monoclinic Cs2CaCu2S4 (space group C2/m)
functional: LDA
mean atomic volume: 23.1 Å3/atom

tetragonal Ta2Cr (space group I4/mmm), uniaxial strain ε = +0.5% along [110]
functional: r2SCAN
a: 3.125 Å
cell length c: 9.725 Å
mass per unit volume: 14.48 g cm⁻³
mean nearest-neighbour (NN) spacing: 2.663 Å
minimum first-shell coordination distance d_min of Ta: 2.663 Å
d_max from Ta to its first coordination shell: 3.362 Å

monoclinic Ba2Mg6SnSi2 (space group Cm)
functional: SevenNet-l3i5 (machine-learned potential)
mean atomic volume: 27.8 Å3/atom

orthorhombic MnFeGe (space group Pmmn), under biaxial strain of +2.4% in the (001) plane
functional: HSE06
electronic density of states near the Fermi level (within about 0.2 eV): 0.395 states/eV per atom
spin polarization near the Fermi level: -5.75 %
max. atomic spin moment ms: 3.738 Bohr magnetons